Simulation summary

When MgZnO2 (Pmc21) with Ta on 6.25% of the Mg sites (1.3×10²¹ cm⁻³) (ordered alloy, periodic array of neutral dopants, at the undoped r2SCAN lattice, site symmetry 1, no spin-orbit coupling) is calculated with HSE06 on r2SCAN geometries (remark: this method missed its lab check; another form is close in energy, and other methods may prefer it), the E_F − E_VBM is 4.949 eV, the increase in the optical absorption threshold energy is 1.120 eV, the electron optical effective mass is 0.593 m0 and the ω_p (unscreened) is 1.75 eV.
We ran TASK on r2SCAN geometries on InN (space group P63mc) doped with 2.0×10²¹ cm⁻³ Ge (6.25% of the In sublattice) (periodic array of neutral dopants, at the undoped r2SCAN lattice, no spin-orbit coupling) (remark: the same calculation in HSE06 missed its lab check) and found that its E_F − E_VBM is 2.445 eV, its increase in the optical absorption threshold energy is 2.133 eV, its electron optical effective mass is 0.528 m0 and its ω_p (unscreened) is 2.29 eV.
When CdTe (F-43m) with Br replacing 6.25% of the Te atoms (9.0×10²⁰ cm⁻³) (periodic array of neutral dopants, at the undoped r2SCAN+rVV10 lattice, no spin-orbit coupling) is calculated with r2SCAN (remark: the same calculation in HSE06 missed its lab check; the Fermi level is uncertain; the sampled k-points may miss some valleys), the E_F − E_VBM is 2.247 eV and the increase in the optical absorption threshold energy is 1.174 eV.
When GaAlAs2 (space group P-4m2) in which Se replaces 3.12% of the As atoms (6.8×10²⁰ cm⁻³) (ordered alloy, periodic array of neutral dopants, at the undoped r2SCAN lattice, no spin-orbit coupling) is calculated with HSE06 on r2SCAN geometries (remark: this method missed its lab check; the sampled k-points may miss some valleys), the E_F − E_VBM is 2.226 eV, the increase in the optical absorption threshold energy is 0.359 eV, the electron optical effective mass is 0.326 m0 and the ω_p (unscreened) is 1.70 eV.